{"formula": "Al3CoO6", "sg": "R32, #155", "xc": "DFT (r2SCAN)", "D_calc [g/cm3]": 4.60, "energy above the lowest-energy combination of other phases [meV atom⁻¹]": 24, "cohesive energy E_c [eV atom⁻¹]": 6.04}
{"formula": "ScHg2Sn", "sg": "P4/mmm", "case": "(111) surface", "xc": "r2SCAN+rVV10", "work function φ [eV]": 4.29}